First-principles data

crystal & symmetry & case & method & remark & result \\
\hline
second transition state in the aqueous cleavage of the Si-Si bond of SiH(NH2)2-SiH3 (a cluster model of silicon-rich nitride) by HF & - & 3 further explicit waters, etchant at 1 mol/L, associative path; at this point: 2 H transfers & ωB97M-V/SMD//B3LYP-D4 & - & Si-Si WBO (bond to leaving group) 0.95; q_IAO(central Si) 1.17 e; IAO-derived partial atomic charge on the Si being displaced 0.34 e \\
Ti5Si3 & P63/mcm & interstitial S, most stable site, S next to 6 Ti, S taken from H2S with release of H2 & PBEsol on rescaled r²SCAN geometries & not checked against measurements & E_sol (no ZPE) -3.15 eV; ΔE_sol (with r2SCAN ZPE correction) -3.22 eV \\